Simulation summary

Within PBEsol, CaIrMnSi$_{2}$ (calcium iridium manganese silicide) in I$\bar{4}$m2 is found to have a formation energy of -0.71 eV/atom.